rev-vdW-DF2 gives a sheet of Mo4SSe7 (Cm) (2 layers) an electron effective mass of 2.53 m_e.
RPBE gives a (100) slab of Ta2Se (P4/nmm) (5.0 Å thick film) (remark: doubtful: it includes the strain energy of another functional's geometry) a surface energy of 1.72 J/m2.